| formula | symmetry | case | theory | remark | result |
|---|---|---|---|---|---|
| ZrSi2 | Cmcm, no. 63 | cleavage along the (100) plane, C49 structure, axes c < a < b, a cut that shares one atomic plane's atoms between the two sides, with 1 Zr and 1 Si per cell outermost on one side and 1 Zr and 3 Si per cell on the other | r²SCAN+rVV10 on r²SCAN geometries | not checked against measurements; r2SCAN probably overstates the clean faces' magnetism; this cut was chosen for its relaxed work, and a flat one may break fewer bonds | unrelaxed cleavage energy (total for both faces) 4.73 J m⁻²; ideal cleavage strength (rigid separation, estimated at the opening where the r2SCAN stress peaks) 26.4 GPa |
| wurtzite AlN | P63mc | Sb on N's site, charge +3, spin 3/2, about C3v symmetry, nucleus: Sb with 4 Al at 2.54 to 2.55 Å, part of the defect and with the most spin | DFT-HSE06 | the ground state is unsure | Nf↑ − Nf↓ in the atom's PAW sphere 0.002 electrons |
| N-on-O substitutional defect near the amorphous SiO2/amorphous InGaZnO4 heterointerface | - | 0.8 Å into the amorphous InGaZnO4 from interface 1, at a site bonded to 1 Ga + 1 In + 1 Si | DFT-HSE06 | one site in one model; one charge is only metastable; the glass itself may hold the carrier; includes a wider rearrangement of the stack; not converged with the cell's size; an unsure charge correction; this method missed its lab check | +5/+4 trap level above the valence band edge of amorphous InGaZnO4 3.00 eV; E_CBM(a-InGaZnO4) − ε(+5/+4) -0.37 eV; +5/+4 trap level above the valence band edge of amorphous SiO2 3.37 eV; E_CBM(a-SiO2) − ε(+5/+4) 4.10 eV |
| SiF3-OSiH3 cluster model of SiO2 at the second transition state of Si–O cleavage by F⁻(aq) | - | 2 further explicit waters, etchant at 1 mol/L, associative path; at this point: Si-O forms | ωB97M-V/SMD//B3LYP-D4 | - | Wiberg bond index (WBI) for the Si-O bond to the departing group 0.67; IAO partial charge of the central Si 2.02 e; net atomic charge of the leaving O from IAO population analysis -1.03 e; bond order (Wiberg) of the nascent Si–O bond 0.08 |
| the gas-phase protolysis Al(C2H5)Cl2 + HCl → AlCl3 + C2H6 | - | - | PBE0-D3(BJ)//ωB97X-D3(BJ) | the same calculation in ωB97M-V missed its lab check on activation energies | enthalpy barrier at 298 K with respect to the free reactants on the singlet potential energy surface -4.9 kJ/mol |
| solution-phase reaction H2O + Al(OH)2(OAlCl2(H2O))(H2O) → AlCl2(OH)(H2O) + Al(OH)3(H2O) (H2O solvent) | - | undissociated molecules at 1 mol/L in pure water, no explicit solvent | ωB97M-V/C-PCM//B3LYP-D4 | checked against only a few measurements | ΔG of reaction (25 °C) 46.5 kJ/mol |
| amorphous 1:4:1 indium-gallium-zinc oxide | - | Ga atom (bonded to 5 O; to 6 O without the defect; 3.73 Å from the defect) at an O vacancy (charge 0; the missing O was bonded to 3 In and 1 Ga; nearest metals Ga at 1.6 Å, In at 1.8 Å, In at 2.6 Å, In at 2.7 Å and Ga at 3.2 Å) | DFT-r2SCAN | such values missed their lab check; a learned potential made the glass | C_Q(⁷¹Ga) 17.0 MHz; ηQ 0.56 |
| amorphous InGaZnO4 with 6.9 OH per nm² | - | surface Ga atom (bonded to 4 O, and to O of the adsorbate; 2.2 Å below the adsorbate-free surface's top heavy atom) beside the adsorbed product of the step O-HfCl3* + H2O → O-HfCl2(OH)* + HCl (earlier: HfCl4 binds at O-H and loses Cl as HCl), coverage 0.86 per nm² | r²SCAN on r²SCAN+rVV10 geometries | one small patch, and a learned potential made the glass; the surface is metastable, as it has a lower form; the product may have lower forms | Bader effective charge of gallium in the ground state 1.95 e; Bader charge of Ga with the core hole (hole charge included) 2.34 e |
| TiN | Fm-3m, no. 225 | periodically ordered alloy containing 1 B_N per 8 N lattice sites, neutral Ti8N7B cell of symmetry Fm-3m, in tension along [100], other stresses relaxed | DFT-r2SCAN | - | transverse strain along [010] at 1% tensile strain -0.2 %; transverse strain along [010] at 2.5% tensile strain -0.4 %; transverse strain along [010] at 5% tensile strain -0.8 %; transverse strain along [010] at 7.5% tensile strain -1.2 %; transverse strain along [010] at 10% tensile strain -1.5 %; transverse strain along [010] at 12.5% tensile strain -1.8 % |
| amorphous Al2O3 with 7.2 OH groups per square nanometer | - | reaction O-H* + TiCl4 → O-TiCl3* + HCl (first ligand exchange), 1.11 nm² cell | HSE06-D3(BJ)//r²SCAN+rVV10 | not checked against measurements; one patch of a glass that a learned potential made; other bonds change too | energy of reaction between isolated reactants and isolated products -1.19 eV; reaction energy excluding product desorption (separated reactants to adsorbed products) -1.41 eV; E_des (product) 0.23 eV |
| amorphous 3:2:1 indium-gallium-zinc oxide | - | O atom (neighbours Ga at 1.83 Å (which has 4 O), Zn at 2.07 Å (5 O), In at 2.20 Å (6 O), Ga at 2.32 Å (5 O); 2.97 Å from the defect) at interstitial H (charge -1; as H on metal; nearest metals Ga at 1.6 Å, Ga at 2.9 Å, In at 3.0 Å, Zn at 3.5 Å and Ga at 3.5 Å) | r²SCAN ΔSCF | not checked against measurements; a learned potential made the glass; usually not the lowest form at this charge; without the cell's charged background, about 0.2 eV higher per unit of positive charge | O 1s core-level binding energy shift relative to the O average in the defect-free film -0.16 eV |
| CH2OH on Ru(0001) with 0.6 p-cymene nm⁻² preadsorbed | - | 1.59 nm² cell, cymene: p-cymene | rev-vdW-DF2 | this method missed its lab check on clean surfaces | ΔE_form with CH4, H2O and H2 gases as the energy reference 0.82 eV |
| polar orthorhombic HfO2 | Pca21, no. 29 | complex formed by zirconium on the hafnium site and zirconium on the hafnium site (Zr_Hf–Zr_Hf), charge -1, spin 1/2, about C1 symmetry, nucleus: O with 2 Hf at 2.01 to 2.08 Å and 1 Zr at 2.19 Å, 3.58 Å from the atom with the most spin | PBEsol on HSE06 geometries | the electron may be partly the host's own | a_iso(¹⁷O) -13.5 MHz; ¹⁷O dipolar hyperfine coupling T (A∥ = a_iso + 2T) -3.90 MHz; oxygen-17 quadrupole coupling constant (QCC) 1.51 MHz; integrated spin magnetization in the atom's Voronoi volume 0.057 electrons |
| α-cristobalite SiO2(101) surface with 4.9 single silanol groups per nm² | - | band of the O-H stretch of hydrogen-bonded OH bonded to Si (the lower in wavenumber of 2 such; one mode per cell) at the reacting site after the step Hf-O-H* + ZnEt2 → Hf-O-ZnEt* + C2H6 (earlier: HfCl4 binds at O-H and loses Cl as HCl, then H2O replaces the grafted group's Cl with OH, releasing HCl (three times)), 1.6 nm² cell | rev-vdW-DF2 | the product may have lower forms | average interatomic distance in the bonds that stretch 1.012 Å |
| β-Ga2O3 | - | complex formed by magnesium on the gallium site and indium on the gallium site (Mg_Ga–In_Ga), charge 0, spin 1/2, on the Ga site with 6 O at a mean 2.00 Å and the Ga site with 6 O at a mean 2.00 Å, about C1 symmetry, nucleus: O with 3 Ga at 1.85 to 1.93 Å, 2.75 Å from the atom with the most spin | PBEsol on HSE06 geometries | - | a_iso(¹⁷O) -3.72 MHz; ¹⁷O dipolar hyperfine coupling T (A∥ = a_iso + 2T) -9.07 MHz; oxygen-17 quadrupole coupling constant (QCC) 5.91 MHz; integrated spin magnetization in the atom's Voronoi volume 0.056 electrons |
| InAl3P4 | P-43m, no. 215 | barium on the aluminum site (Ba_Al), an ordered alloy | DFT-r2SCAN | - | closest barium–phosphorus distance, charge state +2 2.98 Å; Ba displacement from the ideal lattice site, charge state +2 0.81 Å; closest barium–phosphorus distance, charge state 0 2.86 Å; Ba displacement from the ideal lattice site, charge state 0 0.64 Å; closest barium–phosphorus distance, charge state -1 2.91 Å; Ba displacement from the ideal lattice site, charge state -1 0.46 Å |
| rutile TiO2 | - | vanadium on the titanium site, charge -1, spin 1, about D2h symmetry, nucleus: Ti with 6 O at 1.92 to 2.02 Å, 3.54 Å from the atom with the most spin, mean of 4 alike | PBEsol on HSE06 geometries | not checked against measurements | ⁴⁷Ti quadrupolar coupling constant -10.9 MHz |
| Os2Al3 | I4/mmm | free-standing 0.44 nm thick (110) film, 2 atomic layers, 300 K, current along [1-1-1] | DFT-r2SCAN | not checked against measurements | ballistic conductance per unit width G/W 2.14 G₀/nm; Sharvin conductance per unit cross section GSh/A 0.378 ×10¹⁵ S/m²; ballistic conductance per unit area relative to bulk 1.26; conductivity normalised by its bulk value at the same constant τ 0.871 |
| freestanding (101)-oriented tetragonal ZrO2 (P42/nmc) thin film with a thickness of 6 cation layers | - | indexed on a 3.6 × 3.6 × 5.2 Å cell, bare, doped with 1 Zn for Zr and 1 O vacancy per 45 Å² cell, dopants in the second cation layer | r²SCAN+rVV10 | not checked against measurements; the k-mesh can miss a band edge | dopant-side surface ionization potential 6.29 eV; ionization energy at the surface far from the dopants 7.15 eV; EA (surface nearest the dopants) 2.02 eV; EEA at the face opposite the dopant side 2.88 eV; calculated band gap (counting any surface states) 4.27 eV |
| zinc-blende GaSb | F-43m | vacancy of Sb, net spin 1 μB at charge 0 and 0 μB at charge -1 | DFT-r2SCAN | one charge is never the lowest (negative U); the same atoms are lower as another defect; from an extrapolated curve; such values missed their lab check | structural relaxation energy of the q = 0 state from the atomic positions of the q = -1 state 0.30 eV |
| monoclinic (P21/c) ZrO2 with Mg on 3.12% of the cation sites and Ta on 6.25% of the cation sites | - | stress-free, one quasi-random Zr29Ta2MgO64 cell | DFT (LDA) | not checked against measurements | energy relative to the polar orthorhombic Pca2_1 phase -38.4 meV per formula unit |
| bond-breaking step HCOOH* → HCO* + OH* on Mo(321) with a pre-adsorbed PhEt layer of 1.2 nm⁻² | - | 1.67 nm² cell, PhEt: ethylbenzene | rev-vdW-DF2 | not checked against measurements | ΔEr (each adsorbed species calculated separately) -1.72 eV |
| gaseous GaMe(NMe3) | - | name: methyl(trimethylamine)gallium | G0W0@ωB97X-D3(BJ)//ωB97X-D3(BJ) | not checked against measurements | binding energy of occupied level 8 counted down from the HOMO, degenerate levels counted once 16.5 eV; binding energy of occupied level 9 counted down from the HOMO, degenerate levels counted once 16.8 eV; binding energy of occupied level 10 counted down from the HOMO, degenerate levels counted once 20.3 eV; binding energy of occupied level 11 counted down from the HOMO, degenerate levels counted once 21.0 eV; binding energy of occupied level 12 counted down from the HOMO, degenerate levels counted once 23.4 eV; binding energy of occupied level 13 counted down from the HOMO, degenerate levels counted once 23.5 eV |
| silicon (110) passivated with hydrogen except at the sites involved | - | reaction PH2* + H* → PH* + H2(g) (elimination from an adsorbed fragment; the group's H leaves with the other site's H) at two bonded surface atoms (Ge-PH2 and Ge-H), 1.25 nm² cell | r²SCAN+rVV10 | not checked against measurements; the path's product lies well above the lowest | ΔE_rxn (to separated products) 2.06 eV; reaction energy with the products still adsorbed 2.02 eV; energy cost of releasing the product molecule from the surface into the gas phase 0.04 eV |
| amorphous In-Zn oxide (In:Zn = 1:2) | - | O atom (of a hydroxyl; neighbours Zn at 2.02 Å (which has 4 O), In at 2.15 Å (6 O), In at 2.26 Å (6 O); H at 1.003 Å; 1.0 Å from the defect) at interstitial H (charge +1; as a hydroxyl; nearest metals Zn at 2.2 Å, Zn at 2.5 Å, In at 2.6 Å, In at 2.6 Å and In at 2.8 Å) | LAK ΔSCF on r²SCAN geometries | a learned potential made the glass; without the cell's charged background, about 0.2 eV higher per unit of positive charge | O 1s core-level binding energy shift relative to the O average in the defect-free film 1.34 eV |
| near-interface V_N–O defect in the Al2SiO5/GaN(0001) stack | - | 1.5 Å into the GaN from interface 1, the Ga face, (0001), of GaN against Al2SiO5 | DFT-HSE06 | one site in one model; not checked against measurements | energy released on binding a free O atom, with the defect in charge state 0 both before and after 6.99 eV; energy released on binding a free O atom, with the defect in charge state -1 both before and after 6.29 eV; O binding energy relative to the gas-phase atom (positive when bound, electron chemical potential at the GaN CBM) 7.04 eV |
| free-standing ZrO2 slab (parent phase: monoclinic P21/c, orientation: (-111), cation layers: 6) | - | bare, doped with 1 Nb for Zr and 1 N for O per 44 Å² cell, dopants in the second cation layer | PBEsol on r²SCAN+rVV10 geometries | the same calculation in r2SCAN+rVV10 missed its lab check | Nb segregation energy relative to the central layer of the film, negative for favorable segregation -0.154 eV per Nb |
| ferroelectric orthorhombic (Pca2_1) Hf0.5Zr0.5O2(111) sandwiched between short-circuited Pt(111) electrodes | - | 8 cation planes thick, ordered alloy, fcc Pt strained to fit the film, abrupt single-domain model, polarization counted from cubic fluorite, at the interface that the polarization points away from | r²SCAN+rVV10 | not checked against measurements; an electrode reconstructed | N_contacts/A for Zr(film)–Pt(electrode) 11.0 per nm²; smallest interatomic separation between film-side Zr and electrode-side Pt 3.08 Å; ⟨d⟩ of Zr(film)–Pt(electrode) contacts 3.41 Å |
| InP (space group F-43m) doped with Ca to 1.2×10²¹ cm⁻³ (6.25% substitution of In) | - | periodic array of neutral dopants, at the undoped r2SCAN+rVV10 lattice, no spin-orbit coupling | DFT-r2SCAN | the same calculation in HSE06 missed its lab check | calculated energy gap change due to doping, between the band edges of host character 0.163 eV |
| hexagonal La2O3 | P-3m1, no. 164 | complex formed by an oxygen-site vacancy and germanium on the lanthanum site (V_O–Ge_La), charge -1, on the O site with 4 La at 2.37 to 2.45 Å, atom: O with 1 Ge at 2.08 Å and 5 La at 2.60 to 2.92 Å, 2.1 Å from the defect | PBEsol ΔSCF on r²SCAN geometries | such values missed their lab check | O 1s BE shift referenced to the same crystallographic site in the pristine host 0.47 eV; O 1s core-level binding energy shift relative to the average over O sites in the perfect crystal 0.21 eV |
| clean RuAl(110) | - | ordered monolayer of the amine C4H11N (R-NH2 → RNH2*, R = butyl), 5.32 molecules per nm², 2 per cell | rev-vdW-DF2 | this kind of calculation missed its lab check; r2SCAN+rVV10's magnetism here may be an artefact; such tilts were far too large | average angle between the molecular tails and the surface normal 11 degrees |
| inward diffusion of O at the Al-terminated NiAl(100) surface | - | the most weakly bound atom of an adsorbed layer of 10.6 O atoms/nm² (7 per cell), with the others left on the surface, from its most stable site on the surface to that up to 2.15 Å deep | BEEF-vdW + harmonic transition-state theory on rescaled rev-vdW-DF2 geometries and vibrations | not checked against measurements; the layer reconstructs the surface, and other reconstructions may be lower; metastable, as a structure with a displaced host atom lies lower; a whole plane shifted sideways, so it may depend on the slab's size; rough, as the saddle is mainly a motion of other atoms; the saddle leads to a state with a displaced host atom | log₁₀ k (T = 200 °C, k in s⁻¹) -4.2; log₁₀ k (T = 300 °C, k in s⁻¹) -1.2; log₁₀ k (T = 400 °C, k in s⁻¹) 0.9 |